- Ra₃RhO₆ (space group C2/m): r²SCAN Bader volume averaged over Ra sites 27.0 Å3, Bader volume averaged over Rh sites 9.7 Å3, Bader volume averaged over O sites 14.5 Å3
- CoRuP (space group P4/nmm): r²SCAN Bader volume averaged over Co sites 9.1 Å3, Bader volume averaged over Ru sites 14.2 Å3, Bader volume averaged over P sites 12.2 Å3
- Sc2ZrRh5Si2 (space group P4/mbm): r²SCAN Bader volume averaged over Sc sites 10.6 Å3, Bader volume averaged over Zr sites 13.2 Å3, Bader volume averaged over Rh sites 20.2 Å3, Bader volume averaged over Si sites 11.1 Å3
- ReTcO₆ (space group Fm3̄m): r²SCAN Bader volume averaged over Re sites 9.0 Å3, Bader volume averaged over Tc sites 9.0 Å3, Bader volume averaged over O sites 13.8 Å3
- SrCaAgGe (space group F-43m): r²SCAN Bader volume averaged over Sr sites 19.4 Å3, Bader volume averaged over Ca sites 15.3 Å3, Bader volume averaged over Ag sites 31.9 Å3, Bader volume averaged over Ge sites 38.5 Å3
- TiAg₃Au₁₂ (space group P4/mmm): r²SCAN Bader volume averaged over Ti sites 10.2 Å3, Bader volume averaged over Ag sites 15.3 Å3, Bader volume averaged over Au sites 18.5 Å3
- YAM (YAM): r²SCAN Bader volume averaged over Y sites 12.7 Å3, Bader volume averaged over Al sites 3.6 Å3, Bader volume averaged over O sites 16.2 Å3
- NbRhIrZn (space group I-4m2): r²SCAN Bader volume averaged over Nb sites 12.1 Å3, Bader volume averaged over Rh sites 16.4 Å3, Bader volume averaged over Ir sites 19.3 Å3, Bader volume averaged over Zn sites 11.0 Å3